F on O's site in amorphous InGaZnO4 (cooled at 3 K/ps) (charge +1, as a fluoride ion, with F bonded to Ga at 1.92 Å, Zn at 2.08 Å, In at 2.27 Å) was studied in DFT (r2SCAN) (remark: a learned potential made the glass), where its wavenumber of the highest harmonic normal mode of the defect in a frozen host equals 395 1/cm and its net Bader charge of that fluorine atom equals -0.79 e.